{"compound": "amorphous Ga-Zn oxide (Ga:Zn = 1:1)", "system": "Zn atom (bonded to 4 O; 3.69 Å from the defect) at an O vacancy (charge 0; the missing O was bonded to 3 Ga; nearest metals Ga at 1.5 Å, Ga at 1.9 Å, Ga at 2.1 Å, Zn at 3.2 Å and Zn at 3.6 Å)", "method": "r²SCAN", "remark": "such values missed their lab check; a learned potential made the glass; includes a lasting rearrangement of the glass", "⁶⁷Zn NQCC (C_Q) [MHz]": -16.9, "asymmetry parameter of the nuclear quadrupole interaction": 0.29}
{"compound": "amorphous In-Ga-Zn oxide (In:Ga:Zn = 1:3:6)", "system": "Zn atom (bonded to 4 O at 1.90 to 2.15 Å), defect-free, quenched sample 5", "method": "HSE06 on r²SCAN geometries", "remark": "such values missed their lab check; a learned potential made the glass", "⁶⁷Zn NQCC (C_Q) [MHz]": 27.2}